First-principles data

formula	symmetry	method	result
Cd4Se3Te	Cm	r2SCAN	mean distance from Se to its 4 nearest neighbours 2.676 Å
orthorhombic Cr$_{4}$AgZnTe$_{4}$Se$_{4}$	Imm2, no. 44	r2SCAN	mean distance from Se to its 4 nearest neighbours 2.559 Å
Cu4Ge2SeSTe4	Cm	r2SCAN	mean distance from Se to its 4 nearest neighbours 2.466 Å; mean distance from S to its 4 nearest neighbours 2.352 Å
monoclinic Hg$_{2}$Zn$_{3}$SeS$_{2}$Te$_{2}$	Cm, no. 8	HSE06	mean distance from Se to its 4 nearest neighbours 2.544 Å; mean distance from S to its 4 nearest neighbours 2.486 Å
triclinic Cu$_{4}$Zn$_{2}$Si$_{2}$TeSe$_{7}$	P1, no. 1	HSE06	mean distance from Se to its 4 nearest neighbours 2.420 Å
Mg6SeS5	Pm	HSE06	mean distance from Se to its 4 nearest neighbours 2.541 Å; mean distance from S to its 4 nearest neighbours 2.457 Å
monoclinic Cu$_{2}$ZnIn$_{2}$Se$_{2}$S$_{3}$	Cm, no. 8	r2SCAN	mean distance from Se to its 4 nearest neighbours 2.486 Å; mean distance from S to its 4 nearest neighbours 2.405 Å
monoclinic AgInTeSe	Pc, no. 7	HSE06	mean distance from Se to its 4 nearest neighbours 2.659 Å; mean distance from Te to its 4 nearest neighbours 2.799 Å